* V6Cr5Al (Immm, #71): DFT-HSE06 E_f 0.26 eV per atom
* Mg3Y3LuCo2 (Pm, #6): optB88-vdW (remark: doubtful: it includes the strain energy of another functional's geometry) E_f -0.20 eV per atom
* Rh3Ga2Al2 (R-3m): r2SCAN+SOC E_f -0.83 eV per atom
* Mn4Ga4Al3In (Imm2, #44): DFT-r2SCAN (remark: doubtful) E_f -0.12 eV per atom
* LaNi2Pt2Ga6 (Amm2): DFT-HSE06 E_f -0.73 eV per atom
* HfTiPd4O12 (C2/m, #12): DFT-HSE06 E_f -1.29 eV per atom
* Y4Sb2PBi (P4/mmm, #123): PET-OMat-S (machine-learned potential) E_f -1.13 eV per atom
* LiMgWPd9 (I4/mmm, #139): r2SCAN+SOC E_f -0.26 eV per atom
* Sc3BiS6 (P21/m, #11): DFT (LDA) E_f -1.77 eV per atom
* LuBiO2 (R-3m, #166): DFT-HSE06 (remark: doubtful: it includes the strain energy of another functional's geometry) E_f -2.45 eV per atom
* V2Mo2Si7Ge (Cm, #8): AM05 (remark: doubtful: it includes the strain energy of another functional's geometry) E_f -0.57 eV per atom
* IrNi5 (P-62m, #189): DFT-HSE06 (remark: doubtful: it includes the strain energy of another functional's geometry) E_f -0.01 eV per atom